Formula	Space group	Theory	Volume [Å³ per atom]
AgMg2NpO6	R3, #146	r2SCAN meta-GGA	12.3